{"formula": "tetragonal WPtNi", "sg": "I4mm", "xc": "r2SCAN", "lattice constant a [Å]": 2.728, "cell parameter along the c axis [Å]": 11.10, "ρ [g/cm3]": 17.59, "mean nearest-neighbor separation [Å]": 2.608}
{"formula": "Y4AuZn", "sg": "P4/mmm", "xc": "r2SCAN", "lattice constant a [Å]": 3.571, "cell parameter along the c axis [Å]": 12.65, "ρ [g/cm3]": 6.362, "mean nearest-neighbor separation [Å]": 3.071}
{"formula": "tetragonal V4WCr", "sg": "P4/mmm", "xc": "PBEsol", "lattice constant a [Å]": 2.971, "cell parameter along the c axis [Å]": 8.876, "ρ [g/cm3]": 9.320, "mean nearest-neighbor separation [Å]": 2.556, "average distance between V and its 14 nearest neighbours [Å]": 2.741}
{"formula": "L12 CrPd3", "sg": "Pm-3m", "xc": "r2SCAN", "lattice constant a [Å]": 3.894, "ρ [g/cm3]": 10.44, "mean nearest-neighbor separation [Å]": 2.753}
{"formula": "rhombohedral CsAcTeSe", "sg": "R3m", "case": "+1% [11-20] uniaxial strain", "xc": "r2SCAN", "lattice constant a [Å]": 4.737, "cell parameter along the c axis [Å]": 26.37, "ρ [g/cm3]": 5.471, "mean nearest-neighbor separation [Å]": 3.349, "shortest center-to-vertex distance in the Te coordination polyhedron [Å]": 3.345, "maximum first-shell Te–neighbour separation r_max [Å]": 3.352}
{"formula": "trigonal ordered Na0.5Li0.5BeP", "sg": "P-3m1", "xc": "PBEsol", "lattice constant a [Å]": 3.642, "cell parameter along the c axis [Å]": 7.898, "ρ [g/cm3]": 2.011, "mean nearest-neighbor separation [Å]": 2.358}
{"formula": "W3VCN", "sg": "Imm2", "xc": "r2SCAN", "lattice constant a [Å]": 4.216, "cell parameter along the b axis [Å]": 4.250, "cell parameter along the c axis [Å]": 7.869, "ρ [g/cm3]": 14.80, "mean nearest-neighbor separation [Å]": 2.071, "shortest center-to-vertex distance in the C coordination polyhedron [Å]": 2.081}
{"formula": "SrPbCl4", "sg": "P4/mmm", "xc": "r2SCAN", "lattice constant a [Å]": 4.948, "cell parameter along the c axis [Å]": 6.997, "ρ [g/cm3]": 4.232, "mean nearest-neighbor separation [Å]": 3.028, "average distance between Cl and its 4 nearest neighbours [Å]": 3.030}